First-principles data

a-Ga-Zn-O (Ga:Zn = 2:1) containing an O_i defect, average over sites; DD-PBE0 (remark: a learned potential made the glass; not checked against measurements; a lower hop is often missed); lowest single-hop barrier (charge -2, the spare oxide ion moves on): 1.01 eV
interstitial F in amorphous In-Ga-Zn oxide (In:Ga:Zn = 1:1:4), mean over sites; r²SCAN (remark: a learned potential made the glass; not checked against measurements; a lower hop is often missed; one hop doesn't show how mobile it is); minimum hopping barrier Eb of F in charge state -1: 0.79 eV
an interstitial O2 molecule in amorphous Ga2O3, mean over sites beside voids; r²SCAN (remark: a learned potential made the glass; not checked against measurements; only 4 of 8 sites gave a value; it may sooner change its charge at most sites; a lower hop is often missed; one hop doesn't show how mobile it is; the sites that gave a value needn't be typical); smallest site-to-site hopping barrier of O2 (one hop, charge 0): 2.61 eV
H interstitial in 3:1:2 (In:Si:Zn) amorphous In-Si-Zn oxide, mean over 8 sites with 1×In + 1×Zn around each; HSE06 (remark: a learned potential made the glass; not checked against measurements; in r2SCAN it would probably ionise first at some sites); min. hopping barrier (single hop), H moving among metals, charge state -1: 0.86 eV
oxygen vacancy in amorphous In–W–Zn–O (In:W:Zn = 3:1:2), average over sites; HSE06 (remark: a learned potential made the glass; not checked against measurements); minimum one-hop energy barrier for vacancy migration, charge +2: 0.66 eV
Cl interstitial in 1:3:6 (In:Ga:Zn) amorphous In-Ga-Zn oxide, average over sites; HSE06 (relaxed in HSE06) (remark: a learned potential made the glass; not checked against measurements; a lower hop is often missed; one hop doesn't show how mobile it is); minimum hopping barrier Eb of Cl in charge state -1: 1.36 eV
F interstitial in 1:3:2 (In:Ga:Zn) amorphous In-Ga-Zn oxide, mean over 3 sites with 1 In + 1 Ga around the defect's anion; HSE06 (remark: a learned potential made the glass; not checked against measurements; a lower hop is often missed; one hop doesn't show how mobile it is); minimum hopping barrier Eb of F in charge state -1: 1.05 eV
a-In-Si-O (In:Si = 5:1) containing an H_i defect, average over sites; HISS (remark: a learned potential made the glass; not checked against measurements; only 6 of 18 sites gave a value; in r2SCAN it would probably ionise first at some sites; a larger cell would probably lower r2SCAN's barrier at some sites); lowest saddle-point energy relative to the metal-bound H state for a single hop to a hydroxyl, q = -1: 1.12 eV
interstitial H in amorphous In-Ga oxide (In:Ga = 3:1), mean over 17 sites with 2 In around the site; HSE06 (remark: a learned potential made the glass; not checked against measurements; in r2SCAN it would probably ionise first at some sites); min. hopping barrier (single hop), H moving among metals, charge state -1: 0.82 eV